First-principles data

ZrTiSi2 [Pmc21] was studied in GGA-PBEsol, where its θD from the mean sound velocity equals 577.2 K.
Cs2AgBr (cesium silver bromide) [R3m] was studied in TASK, where its calculated band gap equals 3.35 eV.
Within r²SCAN, hR24-WB3 (remark: without LO-TO splitting) is found to have a highest phonon wavenumber at q = 0 (without LO–TO splitting) of 976 1/cm.
LaTeF [P4/nmm] was studied in PET-MAD-S 1.6 (machine-learned potential), where its θD from the mean sound velocity equals 244.7 K.
the Ta-Ni compound TaNi [Cmcm] was studied in LDA, where its density of states within about 0.2 eV of the Fermi energy equals 0.826 states/eV per atom and its mean Fermi velocity ⟨vF⟩ equals 2.648 10⁵ m/s.
Within PBEsol+DMFT, CaLaTi2O6 (calcium lanthanum titanium oxide) [R32] is found to have a calculated band gap of 0.00 eV.
Within SevenNet-l3i5 (machine-learned potential), ordered Cd0.25Zn0.75O [R3m] is found to have an arithmetic mean of the Voigt and Reuss shear moduli of 30.81 GPa, a Young's modulus E in the Hill approximation of 85.23 GPa, an elastic stiffness constant C11 of 170.4 GPa, an elastic stiffness constant C12 of 93.57 GPa, an elastic stiffness constant C13 of 89.25 GPa and an elastic stiffness constant C33 of 217.3 GPa.
Ga2TeS4 [C2/m] was studied in HSE06+D3(BJ), where its reciprocal of the direction-averaged inverse hole effective mass equals 0.567 m0, its arithmetic mean of the Voigt and Reuss shear moduli equals 19.05 GPa, its Young's modulus E in the Hill approximation equals 46.08 GPa, its maximum phonon frequency at Γ (simulation cell) equals 419.6 1/cm and its ν_VRH equals 0.209.
Within GGA-PBEsol, AlNaSTe [I2_12_12_1] is found to have a compression modulus of 26 GPa.
Zn4SSeTe2 [P3m1] was studied in HSE06, where its E_f equals -0.71 eV atom⁻¹.
Within HISS, the Ti-Al compound Ti4Al3 [P6/mmm] is found to have a calculated band gap of 0.00 eV.
ZrWAlC (zirconium tungsten aluminum carbide) [P-3m1] was studied in r²SCAN (remark: doubtful), where its electron-phonon coupling constant λ equals 0.400.